Compound & Space group & System & Theory & Result & measured \\
\hline
Co$_{2}$GeSi & No. 4 & - & rSCAN & calculated band-gap energy 0.0 eV & - \\
Ti$_{4}$Al$_{2}$CN & No. 164 & biaxially strained by -1.5% in the (0001) plane & DFT (PBEsol) & lattice parameter a 2.959 Å; cell length c 13.68 Å; crystal density 4.348 g cm⁻³; average nearest-neighbor distance ⟨d$_{NN}$⟩ 2.253 Å; shortest bond length from C to its first coordination sphere 2.067 Å; distance from C to its farthest first-shell neighbor 2.067 Å & unstrained Ti2AlC0.5N0.5 (alloy, hexagonal, P63/mmc): density = 4.2 g/cm³ (polycrystal, experimental density) \\